Cs3RbAg2PAs (Pm) by r2SCAN => hole effective mass (harmonic mean over directions) 1.417 m0, excess enthalpy over a mechanical mixture of Amm2 Cs4Ag2PAs and Amm2 Rb4Ag2PAs 3.331 meV per atom
MgCdSTe (Pmm2), neutral V_S center, vs. pure elements, 32 atoms/cell by HSE06 => defect formation enthalpy ΔHf 3.59 eV